First-principles data

Formula & Space group & Method & Average Bader volume of Ca [Å^3] & Average Bader volume of Zr [Å^3] & Average Bader volume of Pd [Å^3] \\
\hline
Ca4Pd5Zr & P4/mmm & r2SCAN & 13.6 & 14.3 & 28.4 \\